First-principles data

monoclinic GeAs5 (space group No. 12) by HSE06 (remark: doubtful: the cell and its end members may not have kept one structure) → alloy formation energy referenced to the R-3m phases of germanium and arsenic -24.06 meV atom⁻¹